Computed values

- zinc oxide (ZnO), C(O), charge 0, spin 1, about C1 symmetry, nucleus: Zn with 3 O at 1.95 to 1.99 Å and 1 C at 2.04 Å, 2.04 Å from the atom with the most spin: r2SCAN on HSE06 geometries (remark: the isotropic part lacks core polarization) isotropic hyperfine coupling constant of ⁶⁷Zn 25.8 MHz, b(⁶⁷Zn) (hyperfine convention A∥ = a + 2b) 6.08 MHz
- InGaZnO4 (space group P2/m), Pt on Ga's site, Ga and Zn ordered in rows, charge 0, spin 1/2, about Cs symmetry, nucleus: Zn with 4 O at 1.98 to 2.01 Å, 3.11 Å from the atom with the most spin, mean of 2 alike: DD-PBE0 on HSE06 geometries (remark: the isotropic part lacks core polarization) isotropic hyperfine coupling constant of ⁶⁷Zn -5.88 MHz, b(⁶⁷Zn) (hyperfine convention A∥ = a + 2b) -0.80 MHz
- Si, N(Si)-Zn(Si), charge 0, spin 1/2, about Cs symmetry, nucleus: Zn with 3 Si at 2.39 to 2.48 Å and 1 N at 2.40 Å, part of the defect, 2.48 Å from the atom with the most spin: PBEsol on HSE06 geometries (remark: the isotropic part lacks core polarization) isotropic hyperfine coupling constant of ⁶⁷Zn -6.01 MHz, b(⁶⁷Zn) (hyperfine convention A∥ = a + 2b) 6.35 MHz